Calculated properties

formula  space group  case  theory  remark  result
3C-silicon carbide  -  Ta_{C} defect, charge +1, Ta relaxed off the site, no free-carrier scattering  HSE06 (partly with r²SCAN force constants) + T-matrix and Boltzmann transport  the same calculation in r2SCAN missed its lab check on dopants that give free carriers; the defect's scattering is probably a little low; may not be converged in the phonon mesh; from a small supercell, whose images affect the defect strongly  κ_lat(300 K) at a defect concentration of 1×10¹⁷ cm⁻³ 533 W m⁻¹ K⁻¹; κ_L at 300 K with 1 × 10¹⁸ defects/cm³ 489 W m⁻¹ K⁻¹; phononic thermal conductivity at 300 K with 1 × 10¹⁹ defects per cubic centimetre 339 W m⁻¹ K⁻¹; κ_latt(300 K) at a defect concentration of 1×10²⁰ cm⁻³ 129 W m⁻¹ K⁻¹
wurtzite AlN  P63mc  Ge on Al's site, charge -1, no free-carrier scattering, 1e20 defects/cm³, averaged over directions  HSE06 (partly with r²SCAN force constants) + T-matrix and Boltzmann transport  the same calculation in r2SCAN missed its lab check on dopants that give free carriers  LTC at 300 K with the defect modelled solely by its mass difference ΔM 186 W m⁻¹ K⁻¹
magnesium oxide (MgO)  -  Ga_{Mg} defect, charge +1, no free-carrier scattering  r²SCAN + T-matrix and Boltzmann transport  this method missed its lab check on dopants that give free carriers; the defect's scattering is probably a little low  κ_lat(300 K) at a defect concentration of 1×10¹⁷ cm⁻³ 53.8 W m⁻¹ K⁻¹; κ_L at 300 K with 1 × 10¹⁸ defects/cm³ 53.6 W m⁻¹ K⁻¹; phononic thermal conductivity at 300 K with 1 × 10¹⁹ defects per cubic centimetre 52.3 W m⁻¹ K⁻¹; κ_latt(300 K) at a defect concentration of 1×10²⁰ cm⁻³ 44.2 W m⁻¹ K⁻¹; lattice thermal conductivity (LTC) with 1 × 10^21 defects/cm^3 at T = 300 K 25.0 W m⁻¹ K⁻¹
alpha-aluminum oxide  R-3c  Sb_{Al} defect, charge -2, Sb relaxed off the site, no free-carrier scattering, 1e20 defects/cm³, averaged over directions  HSE06 (partly with r²SCAN force constants) + T-matrix and Boltzmann transport  the same calculation in r2SCAN missed its lab check on dopants that give free carriers; the defect's scattering is probably a little low; may not be converged in the phonon mesh; the change in the bonds probably reaches beyond the atoms calculated  phonon thermal conductivity at 300 K with mean free paths limited to 20 nm by boundary scattering 9.10 W m⁻¹ K⁻¹; phonon thermal conductivity at 300 K with mean free paths limited to 100 nm by boundary scattering 13.1 W m⁻¹ K⁻¹; phonon thermal conductivity at 300 K with mean free paths limited to 1000 nm by boundary scattering 18.3 W m⁻¹ K⁻¹
C  Fd-3m  La on C's site, charge +1, no free-carrier scattering, 1e20 defects/cm³  HSE06 (partly with r²SCAN force constants) + T-matrix and Boltzmann transport  the same calculation in r2SCAN missed its lab check on dopants that give free carriers; from a small supercell, whose images affect the defect strongly  phonon thermal conductivity at 300 K with mean free paths limited to 20 nm by boundary scattering 58.7 W m⁻¹ K⁻¹; phonon thermal conductivity at 300 K with mean free paths limited to 100 nm by boundary scattering 143 W m⁻¹ K⁻¹; phonon thermal conductivity at 300 K with mean free paths limited to 1000 nm by boundary scattering 240 W m⁻¹ K⁻¹
zincblende GeSi  -  Nb_{Ge} defect, ordered model, charge -1, 2 unpaired electrons, no free-carrier scattering, 1e20 defects/cm³  HSE06 (partly with r²SCAN force constants) + T-matrix and Boltzmann transport  the same calculation in r2SCAN missed its lab check on dopants that give free carriers; leaves out scattering by the defect's spin or reorientation; from a small supercell, whose images affect the defect strongly; the real, disordered material conducts heat much less well  LTC at 300 K with the defect modelled solely by its mass difference ΔM 117 W m⁻¹ K⁻¹; lattice thermal conductivity at 300 K with defect scattering from force-constant changes only 52.2 W m⁻¹ K⁻¹
silicon (Si)  -  vanadium interstitial, charge +2, 3 unpaired electrons, no free-carrier scattering, 1e20 defects/cm³  r²SCAN + T-matrix and Boltzmann transport  this method missed its lab check on dopants that give free carriers; leaves out scattering by the defect's spin or reorientation  phonon thermal conductivity at 300 K with mean free paths limited to 20 nm by boundary scattering 13.6 W m⁻¹ K⁻¹; phonon thermal conductivity at 300 K with mean free paths limited to 100 nm by boundary scattering 27.7 W m⁻¹ K⁻¹; phonon thermal conductivity at 300 K with mean free paths limited to 1000 nm by boundary scattering 49.1 W m⁻¹ K⁻¹
bixbyite indium(III) oxide  Ia-3  Cu_{In} defect, S6-symmetric In site, charge +2, no free-carrier scattering, 1e20 defects/cm³  HSE06 (partly with r²SCAN force constants) + T-matrix and Boltzmann transport  the same calculation in r2SCAN missed its lab check on dopants that give free carriers  LTC at 300 K with the defect modelled solely by its mass difference ΔM 12.5 W m⁻¹ K⁻¹